Calculated properties

Calculations on a (110) slab of RhPd (P4/mmm) (11.5 Å film) with revPBE (remark: doubtful: it includes the strain energy of another functional's geometry) yield a surface energy γ of 1.69 J/m^2.

With PET-OMAD-S (machine-learned potential), we obtain for the (010) surface of Ga3AlP3As (Cm) (5.9 Å film) a surface energy γ of 0.88 J/m^2.

Calculations on the (11-20) surface of CdSnMoO6 (P312) (5.3 Å film) with revTPSS (remark: doubtful: it includes the strain energy of another functional's geometry) yield a surface energy γ of 0.73 J/m^2.

Calculations on a (100) slab of IrTe₂ (C2/m) (10.1 Å film) with DFT (PBE) yield a surface energy γ of 0.54 J/m^2.

With DFT (PBEsol), we obtain for the (110) surface of Pt2Mo-type VNi2 (Immm) (8.1 Å film) a surface energy γ of 2.62 J/m^2.

Calculations on a (100) slab of BaSn (Cmcm) (8.1 Å film) with MACE-MPA-0 (machine-learned potential) yield a surface energy γ of 0.58 J/m^2.

Calculations on a (010) slab of GaAl₃PAs₃ (Cm) (6.0 Å film) with DFT (r2SCAN) (remark: doubtful: it includes the strain energy of another functional's geometry) yield a surface energy γ of 0.91 J/m^2.

With DFT-LDA, we obtain for a (010) slab of Ga₃AlN₄ (Cm) (7.9 Å film) a surface energy γ of 2.23 J/m^2.

Calculations on a (010) slab of TlTaS₃ (Pnma) (6.9 Å film) with rev-vdW-DF2 (remark: doubtful: it includes the strain energy of another functional's geometry) yield a surface energy γ of 0.36 J/m^2.

With WC, we obtain for a (110) slab of LiGaS₂ (I-42d) (10.0 Å film) (remark: doubtful: it includes the strain energy of another functional's geometry) a surface energy γ of 0.53 J/m^2.

Calculations on a (100) slab of Pt₃Ni₄ (C2/m) (16.0 Å film) with PET-OMat-S (machine-learned potential) yield a surface energy γ of 2.46 J/m^2.

Calculations on a (001) slab of MgSnO₃ (C2/m) (12.0 Å film) with DFT (PBEsol) yield a surface energy γ of 0.90 J/m^2.